| Formula | Symmetry | Case | Functional | γ_surf [J m⁻²] |
|---|---|---|---|---|
| Heusler Ru2TiSn(110) | Fm-3m, No. 225 | Ru2TiSn-terminated, with Ru2TiSn beneath | DFT-r2SCAN | 2.21 |
| rutile NbO2 | P42/mnm | (110) surface, ending in O over Nb2O2 | DFT-r2SCAN | 1.10 |
| KNaThF6(0001) | P-3, No. 147 | K-terminated, with 3 F beneath | DFT-r2SCAN | 0.21 |
| VOs(100) | Pm-3m, No. 221 | terminated by a half layer of V, with Os beneath | DFT-r2SCAN | 3.39 |
| Bi3SeS3(001) | P21/m, No. 11 | Bi-terminated, with 2 S beneath | r²SCAN+rVV10 | 0.29 |
| YMnSi(102) | P4/nmm, No. 129 | Si-terminated, with Y and Mn beneath | DFT-r2SCAN | 1.70 |
| Mo2Si(101) | I4/mcm, No. 140 | Mo-terminated, with Si beneath | DFT-r2SCAN | 2.46 |
| Fe4Ga | I4/m | (110) surface, ending in half a plane of Ga over Fe | DFT-r2SCAN | 2.12 |
| Ba8Ni6N7(11-1) | C2/c, No. 15 | terminated by Ni (out of BaNi), with a half layer of Ba, Ba (out of BaNi) and N beneath | DFT-r2SCAN | 0.78 |
| HfRh3B(100) | Pm-3m, No. 221 | terminated by a half layer of HfRh, with Rh2B beneath | DFT-r2SCAN | 2.31 |
| Sc2GeO5 | C2/c | (001) surface, ending in GeO over Sc | DFT-r2SCAN | 1.36 |
| Sr5Rh14B10(001) | Fmmm, No. 69 | terminated by a half layer of Rh, with Sr beneath | DFT-r2SCAN | 1.90 |
| Hf2SnC MAX phase(10-10) | P63/mmc, No. 194 | terminated by Sn (out of Hf2Sn), with 2 Hf (out of Hf2Sn) and 2 C beneath | DFT-r2SCAN | 1.67 |
| Cu2SiS3(110) | Cmc21, No. 36 | CuSiS2-terminated, with Cu2S2 beneath | DFT-r2SCAN | 0.46 |
| TlIn3S5 | C2/m | (010) surface, ending in TlIn3S5 over TlIn3S5 | DFT-r2SCAN | 0.45 |
| Ba2Ca(BO3)2(001) | C2/m, No. 12 | Ba-terminated, with 2 O beneath | DFT-r2SCAN | 0.42 |
| Be2Sn2AsP3 | C2 | (100) surface, ending in half a plane of P over BeSn | DFT-r2SCAN | 1.05 |
| KNaPrNbO5 | P4/nmm | (101) surface, ending in Na over 2 O | DFT-r2SCAN | 0.66 |
| Rb4CaBr6(11-20) | R-3c, No. 167 | terminated by 2 Rb, with 2 Br beneath | r²SCAN+rVV10 | 0.21 |
| LaAu3F12(10-14) | R-3c, No. 167 | terminated by F (out of AuF2), with F, AuF (out of AuF2) and F beneath | DFT-r2SCAN | 0.24 |
| Ba2VO4(100) | I4/mmm, No. 139 | Ba2VO4-terminated, with Ba2VO4 beneath | r²SCAN+U | 1.01 |
| Sr2Ca(BO3)2 | C2/m | (001) surface, ending in Sr over 2 O | DFT-r2SCAN | 0.61 |
| Sc5In2Te2(001) | Cmce, No. 64 | terminated by 2 Sc, with In beneath | DFT-r2SCAN | 1.06 |
| NiGeO3 | R-3 | (0001) surface, ending in Ni over 3 O | r²SCAN+U | 1.05 |